First-principles data

crystal; symmetry; case; theory; remark; result
Ti3Ru2Cu; P4/mmm; (110) surface, 8.6 Å film; PBEsol; -; average DOS within approximately ±0.2 eV of the Fermi level 0.958 states/eV per atom
Ag₂PO₄ (001); Fddd, #70; 8.9 Å film; HSE06; doubtful: it includes the strain energy of another functional's geometry; surface energy 0.66 J m⁻²